Simulation summary

Formula  Symmetry  Method  Remark  Result
NpMgSr2S5  Cmc2_1  hybrid DFT (HSE06)  -  calculated minimum vertical gap between the valence and conduction bands 2.58 eV
NpULiSe4  Imma  hybrid DFT (HSE06)  -  calculated minimum vertical gap between the valence and conduction bands 1.30 eV
Sr2NiMoO6  P21/c  hybrid DFT (HSE06)  -  calculated minimum vertical gap between the valence and conduction bands 3.51 eV
InCa3P3  Pnma  hybrid DFT (HSE06)  -  calculated minimum vertical gap between the valence and conduction bands 1.67 eV; calculated E_g (with SOC) 1.67 eV
Cu2BiLiO4  P4/nmm  hybrid DFT (HSE06)  -  calculated minimum vertical gap between the valence and conduction bands 3.06 eV; calculated E_g (with SOC) 2.88 eV
NpMgPb2O8  Cmmm  hybrid DFT (HSE06)  -  calculated minimum vertical gap between the valence and conduction bands 3.02 eV
Cr4InNiS8  F-43m  hybrid DFT (HSE06)  -  calculated minimum vertical gap between the valence and conduction bands 1.54 eV
CsSmTiS4  P21/m  hybrid DFT (HSE06)  4f levels left out  calculated minimum vertical gap between the valence and conduction bands 3.13 eV